First-principles data

[PET-OMat-S (machine-learned potential)] InAl4As4Sb (R3m) (remark: without LO-TO splitting): top zone-centre optical mode = 364 cm⁻¹
[DFT-PBEsol] HfZn5 (Cmmm, no. 65) (remark: without LO-TO splitting): top zone-centre optical mode = 200 cm⁻¹